DFT results

The reaction Mg* + 2 Cl* + 2 HBr(g) → Mg vacancy + MgBr2(g) + 2 HCl(g) at a top Mg atom (originally bonded to 5 Cl) on MgCl2(10-14) (1.56 nm² cell) was studied in r2SCAN+rVV10 (remark: this method missed its lab check on which materials etch), where its overall reaction energy per atom removed equals 3.20 eV.
A loss peak (mostly the Si-H stretch of SiH bonded to three Si) in the infrared difference spectrum (after less before, reacting groups only, field normal to the surface, 20 cm-1 line width) of the step SiH3CH3(g) → SiH2CH3* + H* (at two bonded surface atoms (bare Si and bare Si)) on otherwise H-terminated Si(110) (1.3 nm² cell) was studied in r2SCAN+rVV10 (remark: not checked against measurements; this method's intensities are noisy on Si and Ge, and weak ones by twofold or more; the product may have lower forms), where its infrared intensity lost (per cell, as that of one line of the same height) equals 4.8 km/mol.
Within rev-vdW-DF2, Ti(CH3NCH2)(N(CH3)2)Cl2 adsorbed on Al-terminated γ-TiAl(110) is found to have a net Bader charge on the adsorbate of -2.45 e, a work function change on adsorption (one adsorbate per 1.37 nm²) of -0.28 eV and a highest harmonic wavenumber of the adsorbate of 3039 cm-1.
gaseous AlF2(NMe2) was studied in rev-vdW-DF2//r2SCAN+rVV10 (remark: only r2SCAN+rVV10 has a lab check's verdict), where its dimerisation energy (per dimer, negative if bound) equals -2.79 eV.
Ag_Si in quartz (SiO2) (P3221, No. 154) was studied in hybrid DFT (HSE06), where its emission width at 300 K (hole capture at charge -2) equals 0.72 eV.
Si0.5Ge0.5(100)-(2×1), with one H on each dimer atom, after adsorbing 2.4 HF per nm² (1.23 nm² cell) was studied in r2SCAN+rVV10 (remark: a rebuilt layer, which a real surface needn't reach; one random arrangement of the alloy), where its mean Bader charge (added F bonded to 1 Si) equals -0.87 e and its mean F-Si bond length (added F bonded to 1 Si) equals 1.582 Å.
A (111)-oriented surface of ScSi (Cmcm, No. 63) (outer planes as cut: Sc/Sc/Si/Si at depths of 0.0/0.6/0.7/2.5 Å, axes: 4.0 × 9.9 × 3.7 Å) was studied in optB88-vdW//rev-vdW-DF2 (remark: not checked against measurements), where its work function equals 3.22 eV.
RP-phase Sr3Zr2O7 ((001) film at +2% biaxial strain, space group Cmc21, the ideal Ruddlesden-Popper cell's axes a ≤ b) was studied in PBEsol on r2SCAN+rVV10 geometries (remark: not checked against measurements), where its mean Born effective charge of Sr along a equals 2.42 e, its mean Born effective charge of Sr along b equals 2.42 e, its mean Born effective charge of Sr along c equals 2.58 e, its mean Born effective charge of Zr along a equals 5.77 e, its mean Born effective charge of Zr along b equals 5.77 e and its mean Born effective charge of Zr along c equals 5.41 e.
Within rev-vdW-DF2, the reaction TaCp(CO)3* → TaCp(CO)2* + CO* on Al-terminated Al3Ta(110) (remark: this method missed its lab check) is found to have an activation barrier from the adsorbed reactant of 1.15 eV.
the gas-phase dissociative electron attachment e⁻ + Si(OEt)2 → Si(OEt) + OEt⁻ was studied in r2SCAN-D4//ωB97X-D3(BJ) (remark: not checked against measurements), where its thermochemical threshold energy at 0 K equals 2.99 eV.
Within harmonic transition-state theory on rev-vdW-DF2, the reaction SiCl3* → SiCl2* + Cl* on Mo(321) (remark: this method missed its lab check on barriers; a reactant or product has no intact minimum; further bonds break past the saddle) is found to have a log10 of the forward rate constant in s⁻¹ (200 °C) of 12.0, a log10 of the forward rate constant in s⁻¹ (300 °C) of 12.2 and a log10 of the forward rate constant in s⁻¹ (400 °C) of 12.2.
atomic C adsorbate/Rh(111) system was studied in RPBE//rev-vdW-DF2 (remark: the same calculation in rev-vdW-DF2 missed its lab check), where its formation energy (against CH4(g) and H2(g)) equals 1.76 eV.
Within optB88-vdW//rev-vdW-DF2, Ni(CH2CHCH2) adsorbed on Ni/Si-terminated NiSi(111) precovered with 13.0 Si per nm² (1.16 nm² cell) (remark: the same calculation in rev-vdW-DF2 missed its lab check on clean surfaces) is found to have a formation energy (against Ni(s), CH4(g) and H2(g)) of 1.80 eV and a change in adsorption energy from the clean surface (positive if weaker) of 0.56 eV.
Within ωB97M-V//ωB97X-D3(BJ), dissociative electron capture by gaseous AlHCl2 to give AlHCl⁻ and atomic chlorine (remark: not checked against measurements) is found to have a thermochemical threshold energy at 0 K of 3.47 eV.
Within scalar-relativistic r2SCAN, a free pair of neutral manganese and cesium atoms (lowest electronic state found, relative to the separate atoms) (remark: not checked against measurements) is found to have an interaction energy (1.3 Å apart) of 46.92 eV, an interaction energy (1.4 Å apart) of 31.49 eV, an interaction energy (1.5 Å apart) of 21.19 eV, an interaction energy (1.6 Å apart) of 14.41 eV, an interaction energy (1.8 Å apart) of 7.036 eV and an interaction energy (2 Å apart) of 3.523 eV.
An O atom (bonded to 2 In and 1 Ga; 3.95 Å from the defect) at an O vacancy (charge 0; the missing O was bonded to 1 In, 1 Ga and 1 Zn; nearest metals Zn at 1.7 Å, In at 2.0 Å, Ga at 2.6 Å, Zn at 3.2 Å and Ga at 3.6 Å) in non-crystalline In–Ga–Zn oxide with [In]:[Ga]:[Zn] = 1:3:2 was studied in DFT (r2SCAN) (remark: not checked against measurements; a learned potential made the glass; with the core hole its sign may differ), where its initial-state O 1s binding-energy shift (relative to its element's mean in the defect-free film) equals -0.19 eV and its initial-state O 1s binding-energy shift (relative to the same atom without the defect) equals 0.14 eV.
An O atom (bonded to 1 Ga and 2 Zn; 2.77 Å from the defect) at interstitial H (charge -1; as H on metal; nearest metals Zn at 1.6 Å, Zn at 1.7 Å, Zn at 2.9 Å, Ga at 3.0 Å and Zn at 3.2 Å) in amorphous oxide of Ga and Zn in the atomic ratio 1:2 was studied in DFT (r2SCAN) (remark: such values missed their lab check; a learned potential made the glass; usually not the lowest form at this charge), where its quadrupole coupling C_Q of ¹⁷O equals -2.54 MHz and its field-gradient asymmetry η equals 0.82.
aqueous-phase silicon–oxygen bond scission by F⁻ in silicon oxynitride modeled as the SiF3-OSi(NH2)3 cluster (3 further explicit waters, etchant at 1 mol/L, associative path) was studied in ωB97M-V/C-PCM//B3LYP-D4 (remark: this method missed its lab check; no saddle was found, so a constrained structure stands in for it; in ωB97M-V/SMD it lies below a neighboring minimum, so is no barrier from that side), where its Gibbs energy of the first transition state relative to the separated reactants (Si-F forms, 25 °C) equals 42.4 kJ/mol.
H atom transfer from adsorbed CH2NH to the Si-terminated TaSi2(10-12) surface, leaving CH2N* was studied in harmonic transition-state theory on r2SCAN+rVV10//rev-vdW-DF2 (remark: the same calculation in rev-vdW-DF2 missed its lab check on barriers; the surface itself rearranges), where its log10 of the forward rate constant in s⁻¹ (200 °C) equals 4.5, its log10 of the forward rate constant in s⁻¹ (300 °C) equals 6.0, its log10 of the forward rate constant in s⁻¹ (400 °C) equals 7.1, its log10 of the backward rate constant in s⁻¹ (300 °C, per site at unit coverages) equals 2.8 and its log10 of the reaction probability per collision from the gas (300 °C) equals 0.0.
A C atom (bonded to H and 2 C, and to 3 W of the surface) of intact adsorbed Ru(EtCp)2 on bare W(110) slab (coverage 0.88 per nm²) was studied in r2SCAN ΔSCF on r2SCAN+rVV10 geometries (remark: not checked against measurements; partly dissociated, with a bond stretched by over 18%), where its core-level C 1s binding-energy shift (relative to C bonded to H, 2 C and Ru in gaseous Ru(EtCp)2, 1.43, 1.43 and 2.18 Å from its heavy neighbours, after adding the adsorbate-free surface's work function) equals -0.28 eV, its initial-state part of the C 1s shift (relative to C bonded to H, 2 C and Ru in gaseous Ru(EtCp)2, 1.43, 1.43 and 2.18 Å from its heavy neighbours, after adding the adsorbate-free surface's work function) equals 2.22 eV and its final-state (screening) part of the C 1s shift (relative to C bonded to H, 2 C and Ru in gaseous Ru(EtCp)2, 1.43, 1.43 and 2.18 Å from its heavy neighbours, after adding the adsorbate-free surface's work function) equals -2.50 eV.
the reaction Pt(CH3)* + H* → Pt* + CH4* on Pt(111) was studied in RPBE//rev-vdW-DF2 (remark: the saddle is only one stage's, and another may be higher; DFT didn't follow the whole path), where its activation barrier from the separately adsorbed reactants equals 0.35 eV.
Pca2₁ Hf0.5Zr0.5O2 with Sc on 6.25% and W on 3.12% of the cation sites (stress-free, one quasi-random Zr15Hf14Sc2WO64 cell, single domain, axis 1 the long one and 3 along the polarization as counted from fluorite) was studied in r2SCAN+rVV10, where its clamped-ion piezoelectric constant e33 equals 0.64 C/m², its internal-strain part of the piezoelectric constant e33 equals -2.22 C/m² and its clamped-ion elastic constant C33 equals 438 GPa.
the gas-phase dissociation GaMe2(SH) → GaMe2 + SH was studied in B2GP-PLYP-D3(BJ)//ωB97X-D3(BJ) (remark: not checked against measurements), where its bond dissociation energy at 0 K equals 3.81 eV.
the EI fragmentation AlBr3(CO) + e⁻ → [CO]⁺ + AlBr3 + 2e⁻ (gas phase) was studied in B2GP-PLYP-D3(BJ)//ωB97X-D3(BJ) (remark: not checked against measurements), where its thermochemical threshold energy at 0 K equals 14.51 eV.
wurtzite AlN with Sr on 8.33% of the cation sites and Sn on 8.33% of the cation sites (stress-free, one quasi-random Al40Sr4Sn4N48 cell, single domain) was studied in r2SCAN+rVV10 (remark: this method missed its lab check), where its piezoelectric constant d33 equals 6.0 pm/V, its piezoelectric constant d31 equals -2.6 pm/V, its piezoelectric constant d15 equals -4.3 pm/V and its piezoelectric constant d33,f of a clamped film (along c) equals 4.20 pm/V.
a 2-atom W cluster on bare TaC(100) (lowest form found, unreacted with the surface) was studied in DFT (PBEsol) (remark: the same calculation in r2SCAN+rVV10 missed its lab check), where its binding energy per atom against isolated adatoms (positive if bound) equals 1.30 eV, its energy to detach one atom as an isolated adatom equals 2.60 eV, its energy per atom relative to the bulk metal equals 2.71 eV and its binding energy per atom against free atoms (positive if bound) equals 6.43 eV.
Within ωB97M-V/SMD//B3LYP-D4, the oxidative reaction of H2O2 with the Ge–H bond of Ge(SiH3)2(OH)–H (a molecular model of SiGe) in aqueous medium (3 further explicit waters, etchant at 1 mol/L, one-step oxidation) (remark: this method missed its lab check; B3LYP-D4 and ωB97M-V disagree, so the saddle may be misplaced; probably too high, as this functional overestimates saddles with a long O-O bond; ωB97M-V's barriers for Ge and SiGe are far above those from measured etch rates) is found to have a Gibbs energy barrier at 25 °C (largest rise from the reactants or any minimum reached first) of 154.0 kJ/mol, a log10 of the Eyring rate per bond in s⁻¹ (25 °C, 1 mol/L of etchant) of -14.2 and a log10 of the second-order Eyring rate constant per bond in L mol⁻¹ s⁻¹ (25 °C, dilute limit) of -14.2.
An ordered monolayer of the alkyne C10H18 (R-C≡CH → RCC* + ½ H2, R = octyl) on adsorbate-free Cu(100) surface (5.26 molecules per nm², 2 per cell) was studied in optB88-vdW on rev-vdW-DF2 geometries (remark: not checked against measurements; noisy by about 0.05 eV), where its work function of the uncoated surface equals 4.84 eV.
Within r2SCAN+rVV10, a substrate-free HfO2 film 6 cation layers thick, cut parallel to the (101) plane of the tetragonal P42/nmc crystal (indexed on a 3.6 × 3.6 × 5.2 Å cell, bare, doped with 1 Ti for Hf per 45 Å² cell, dopants in the middle layers) (remark: not checked against measurements; the k-mesh can miss a band edge) is found to have an ionisation energy (mean of both faces) of 7.12 eV, an electron affinity (mean of both faces) of 3.75 eV and a calculated band gap (counting any surface states) of 3.38 eV.
Within ωB97M-V/C-PCM//B3LYP-D4 with no outer waters and a literature proton hydration energy, the cathodic half-reaction converting [Ru(SO4)(H2O)5]⁺ to neutral [Ru(SO4)(H2O)5] in aqueous media (ligand, in any protonation state: sulfate) (remark: the same calculation in ωB97M-V/SMD missed its lab check; a structure keeps a stray imaginary mode) is found to have a standard reduction potential vs SHE of 0.90 V.
Within r2SCAN-D4//ωB97X-D3(BJ), the gas-phase ion-pair formation e⁻ + LaCl3(C2H4) → LaCl3⁻ + C2H4⁺ + e⁻ (remark: not checked against measurements) is found to have a thermochemical threshold energy at 0 K of 9.33 eV.
Within rev-vdW-DF2, Mo/N-terminated β-Mo2N(001) with adsorbed HCHO is found to have a shortest bond from adsorbate C to surface Mo of 2.25 Å, a shortest bond from adsorbate H to surface Mo of 2.10 Å, a shortest bond from adsorbate O to surface Mo of 2.15 Å, a longest C-H bond length within the adsorbate of 1.16 Å and a C-O bond length within the adsorbate of 1.41 Å.